{"compound": "BaLa2Ni6B6C3 (114) surface", "space_group": "I4/mmm", "system": "non-spin-polarized", "method": "r²SCAN", "surface energy per unit area [J/m^2]": 1.16}
{"compound": "LiY2CuSe4 (0001) surface", "space_group": "R3m", "method": "r²SCAN", "remark": "may be polar", "surface energy per unit area [J/m^2]": 0.65}
{"compound": "HfGeSi (021) surface", "space_group": "Cmcm", "method": "r²SCAN", "surface energy per unit area [J/m^2]": 1.26}
{"compound": "PdPtIn2 (110) surface", "space_group": "Fm-3m", "method": "r²SCAN", "surface energy per unit area [J/m^2]": 0.83}
{"compound": "TiNiSi-type NbOsSi (110) surface", "method": "r²SCAN", "surface energy per unit area [J/m^2]": 2.74}
{"compound": "CaScHf2ON3 (001) surface", "space_group": "P4/nmm", "method": "GGA-PBEsol", "surface energy per unit area [J/m^2]": 0.36}
{"compound": "Ba6Al2Te3O18 (110) surface", "space_group": "Immm", "method": "r²SCAN", "surface energy per unit area [J/m^2]": 0.84}
{"compound": "IrSiP3 (011) surface", "space_group": "Pc", "method": "r²SCAN", "remark": "may be polar", "surface energy per unit area [J/m^2]": 1.48}
{"compound": "Y3Cu2Al9 (012) surface", "space_group": "Immm", "method": "r²SCAN", "surface energy per unit area [J/m^2]": 1.38}
{"compound": "YPd2 (211) surface", "space_group": "Fd-3m", "method": "r²SCAN", "surface energy per unit area [J/m^2]": 1.43}
{"compound": "zinc-blende ZnSe (110) surface", "space_group": "F-43m", "measured": "surface energy = 0.6 J/m² ((110) face, fracture energy, fracture experiments)", "method": "r2SCAN+rVV10", "surface energy per unit area [J/m^2]": 0.56}
{"compound": "PaAlC2 (10-11) surface", "space_group": "P3m1", "method": "r²SCAN", "remark": "may be polar", "surface energy per unit area [J/m^2]": 1.30}
{"compound": "Li3Rh3Pd2In2 (01-12) surface", "space_group": "R-3m", "method": "r²SCAN", "surface energy per unit area [J/m^2]": 1.46}
{"compound": "NaNiCoO4 (001) surface", "space_group": "C2/m", "system": "non-spin-polarized", "method": "r2SCAN+U+rVV10", "surface energy per unit area [J/m^2]": 0.39}
{"compound": "Ti2RuCu", "space_group": "P4/mmm", "system": "(211) surface", "method": "r²SCAN", "surface energy per unit area [J/m^2]": 2.31}
{"compound": "Mn2Al2Si (112) surface", "space_group": "P4/nmm", "method": "r²SCAN", "surface energy per unit area [J/m^2]": 1.52}
{"compound": "Pt2In3", "space_group": "P-3m1", "system": "(0001) surface", "method": "r²SCAN", "surface energy per unit area [J/m^2]": 1.03}
{"compound": "Li2CuAlP2 (112) surface", "space_group": "P-4m2", "method": "r²SCAN", "surface energy per unit area [J/m^2]": 0.73}
{"compound": "chalcopyrite LiInSe2", "space_group": "I-42d", "system": "(102) surface", "method": "r²SCAN", "surface energy per unit area [J/m^2]": 0.49}
{"compound": "MnGe", "space_group": "P213", "system": "(210) surface", "method": "r²SCAN", "surface energy per unit area [J/m^2]": 1.04}
{"compound": "Sr2BiScO6", "space_group": "P21/c", "system": "(11-2) surface", "method": "r²SCAN", "surface energy per unit area [J/m^2]": 1.23}
{"compound": "La4Mg6IrSn6 (111) surface", "space_group": "Im-3m", "method": "r²SCAN", "surface energy per unit area [J/m^2]": 0.98}
{"compound": "zinc-blende magnesium selenide (110) surface", "space_group": "F-43m", "method": "r²SCAN", "surface energy per unit area [J/m^2]": 0.54}
{"compound": "B4As3S4 (0001) surface", "space_group": "P-3", "method": "r2SCAN+rVV10", "surface energy per unit area [J/m^2]": 0.11}
{"compound": "KBa3Al5SiO12Te (10-1) surface", "space_group": "P2", "method": "r²SCAN", "surface energy per unit area [J/m^2]": 1.10}
{"compound": "Ti4CuAu3", "space_group": "Pmma", "system": "(010) surface", "method": "r²SCAN", "surface energy per unit area [J/m^2]": 1.69}
{"compound": "La5InN4 (10-18) surface", "space_group": "P63/mmc", "method": "r²SCAN", "surface energy per unit area [J/m^2]": 0.93}
{"compound": "Ti3TaO3N (001) surface", "space_group": "P4mm", "method": "r²SCAN", "surface energy per unit area [J/m^2]": 0.94}
{"compound": "NiGaSn (112) surface", "space_group": "P4/nmm", "system": "non-spin-polarized", "method": "r²SCAN", "surface energy per unit area [J/m^2]": 0.91}
{"compound": "Zr4Ni5Sn4", "space_group": "P-43m", "system": "(210) surface", "method": "r²SCAN", "surface energy per unit area [J/m^2]": 1.93}
{"compound": "Y3BiO7 (012) surface", "space_group": "P-1", "method": "r²SCAN", "surface energy per unit area [J/m^2]": 0.90}
{"compound": "Ba2InBi2F (102) surface", "space_group": "P212121", "method": "r2SCAN+rVV10", "surface energy per unit area [J/m^2]": 0.64}